Simulation summary

| Crystal | Case | Method | Remark | Result |
|---|---|---|---|---|
| an O vacancy near the interface of SiO2 on the polar faces of GaN | 4.1 Å into the amorphous SiO2 from interface 2, the N face, (000-1), of GaN against SiO2, at a site bonded to 2 Si | hybrid DFT (HSE06) | one site in one model; this method missed its lab check | isotropic Si-29 hyperfine coupling of the atom with the most spin (charge state +1) -292.3 MHz |
| C vacancy near the SiO2-covered polar faces of 4H-SiC | 3.1 Å inside 4H-SiC from interface 2, where its C face (000-1) meets SiO2, site bonded to 4 Si | hybrid DFT (HSE06) | one site in one model; this method missed its lab check | isotropic Si-29 hyperfine coupling of the atom with the most spin (charge state -1) -365.9 MHz |
| a Ga dangling bond (backed by three As) with Si in place of the Ga near the interface of Al2O3 on In0.5Ga0.5As(110) | 0.8 Å into the In0.5Ga0.5As from interface 2, the lower (110) face of In0.5Ga0.5As against Al2O3 | hybrid DFT (HSE06) | one site in one model; this method missed its lab check | isotropic Si-29 hyperfine coupling of the atom with the most spin (charge state +1) -420.6 MHz |
| interstitial hydrogen near the SiO2/Si(111) heterointerface | 9.0 Å into Si, measured from interface 2, 2 Si bonds (q = +1), 1 Si bonds (q = -1) | hybrid DFT (HSE06) | one site in one model; this method missed its lab check | isotropic Si-29 hyperfine coupling of the atom with the most spin (charge state 0) -103.7 MHz |
| V_O near the m-HfO2(001)/a-SiO2 interface | 4.8 Å deep in the a-SiO2 layer measured from interface 1, bonded to 2 Si | hybrid DFT (HSE06) | one site in one model; this method missed its lab check | isotropic Si-29 hyperfine coupling of the atom with the most spin (charge state +1) -326.0 MHz |
| interstitial O near the interfaces of the Si(001)/SiO2/HfO2 stack | 0.6 Å deep in the Si from interface 1, upper Si(001) surface facing SiO2, bonds to 2 Si at charge 0 vs. 2 Si at charge -2 | hybrid DFT (HSE06) | one site in one model; this method missed its lab check | isotropic Si-29 hyperfine coupling of the atom with the most spin (charge state -1) -168.4 MHz |
| Si vacancy near the Si4O5N2/Si(001) interface | 8.9 Å into Si from interface 2, 4-fold Si-coordinated site | hybrid DFT (HSE06) | one site in one model; this method missed its lab check | isotropic Si-29 hyperfine coupling of the atom with the most spin (charge state +1) -220.2 MHz |
| O vacancy near the HfO2-on-Si(001) interface after H addition to the defect | 0.3 Å into the amorphous HfO2 from interface 1, the upper (001) face of Si against HfO2 | hybrid DFT (HSE06) | one site in one model; this method missed its lab check | isotropic Si-29 hyperfine coupling of the atom with the most spin (charge state 0) -185.3 MHz |
| oxygen vacancy (V_O) close to the interface between amorphous Al2O3 and amorphous SiO2 | 3.1 Å deep in the a-SiO2 layer measured from interface 1, bonded to 2 Si | hybrid DFT (HSE06) | one site in one model; this method missed its lab check | isotropic Si-29 hyperfine coupling of the atom with the most spin (charge state +1) -1251.1 MHz |
| a Si vacancy near the interface of pseudomorphic Si0.75Ge0.25 on Si(001) | 7.5 Å into the Si from interface 1, at a site bonded to 4 Si | hybrid DFT (HSE06) | one site in one model; this method missed its lab check | isotropic Si-29 hyperfine coupling of the atom with the most spin (charge state -1) -361.1 MHz |
| an O vacancy near the interface of amorphous SiO2 on amorphous InGaZnO4 (model 2) | 5.7 Å into the amorphous SiO2 from interface 2, at a site bonded to 2 Si | hybrid DFT (HSE06) | one site in one model; this method missed its lab check | isotropic Si-29 hyperfine coupling of the atom with the most spin (charge state +1) -1204.0 MHz |
| N vacancy near the interface of SiO2 on Si3N4 | 6.2 Å deep in the a-Si3N4 layer measured from interface 2, bonded to 3 Si | hybrid DFT (HSE06) | one site in one model; this method missed its lab check | isotropic Si-29 hyperfine coupling of the atom with the most spin (charge state 0) -1067.1 MHz |
| interstitial hydrogen close to the interface of a HfO2/SiO2 bilayer on (001)-oriented Si0.75Ge0.25 biaxially strained to the Si lattice constant | 1.0 Å into the Si0.75Ge0.25 from interface 1, the upper (001) face of Si0.75Ge0.25 against SiO2, bonded to 2 Si at charge +1, bonded to 1 Si at charge -1 | hybrid DFT (HSE06) | one site in one model; this method missed its lab check | isotropic Si-29 hyperfine coupling of the atom with the most spin (charge state 0) -103.9 MHz |
| a Si dangling bond (backed by three Si) with added Cl near the interface of Al2O3 on Si(001) | 0.9 Å into the Si from interface 1, the upper (001) face of Si against Al2O3 | hybrid DFT (HSE06) | one site in one model; this method missed its lab check | isotropic Si-29 hyperfine coupling of the atom with the most spin (charge state -1) -10.0 MHz |
| V_Si near the fully strained Si0.5Ge0.5/Si(001) heterointerface | 2.0 Å into Si from interface 1, 4-fold Si-coordinated site | hybrid DFT (HSE06) | one site in one model; this method missed its lab check | isotropic Si-29 hyperfine coupling of the atom with the most spin (charge state +1) -292.8 MHz |
| near-interface N vacancy in Si3N4/Si(001) | 3.3 Å deep in the a-Si3N4 layer measured from interface 2, bonded to 3 Si | hybrid DFT (HSE06) | one site in one model; this method missed its lab check | isotropic Si-29 hyperfine coupling of the atom with the most spin (charge state 0) -528.1 MHz |